Compound; Symmetry; System; Functional; Remark; Result; experimental value
monoclinic HfNbS4; P2/m; atomically thin sheet, 1L; rev-vdW-DF2; doubtful; electronic density of states near the Fermi level (within about 0.2 eV) 0.424 states/eV per atom; -
orthorhombic ordered TaAs0.5P0.5 (010) surface; Imm2; t_film = 6.8 Å; PW91; -; electron work function 4.8 eV; -
monoclinic GeSiW; Cm; Ga-on-Ge substitution (site 2 of 5), 1 in every 15 substituted; GGA-PBE; -; substitution energy E_sub -0.3 eV; -
cubic CNb (001) surface; -; t_film = 6.7 Å; GGA-PBEsol; -; electron work function 3.6 eV; CNb (Fm-3m): work function = 4.02 eV (298 K)
rhombohedral AlCdInO4; R3m; -; WC; -; m_h* (harmonic average over directions) 2.890 m0; -
ZnO; -; (110) film, about 10 Å thick; revPBE; -; E_vac − E_VBM 5.9 eV; -
tetragonal N2NbTi; I41/amd; -; r²SCAN; -; mean atomic volume 10 Å3/atom; -
rhombohedral BrF6K (11-20) surface; R-3; t_film = 11.3 Å; GGA-PBEsol; -; computed band-gap energy 3.7 eV; -
orthorhombic CN2Ta3; Ama2; -; GGA-PBEsol; -; electronic density of states near the Fermi level (within about 0.4 eV) 0.223 states/eV per atom; -
orthorhombic ordered Si0.5Ge0.5; Imm2; -; GGA-PBEsol; -; "computed largest gap near E_F 0.380 eV; computed E_gap (HOMO-LUMO) 0.380 eV"; Si0.5Ge0.5 (alloy, amorphous): optical gap = 1.43 eV (film, hydrogenated a-Si,Ge:H, about 50 at.% Ge, magnetron sputtered, Tauc plot)
La2LuScO6; P3m1; -; GGA-PBE; doubtful: the cell and its end members may not have kept one structure; ΔE_mix vs. P3m1 LaLuO3 and P3m1 LaScO3 4.491 meV/atom; -
monoclinic Sb2SeTe2 (010) surface; C2/m; t_film = 8.4 Å; HSE; -; E_vac − E_VBM 5.0 eV; -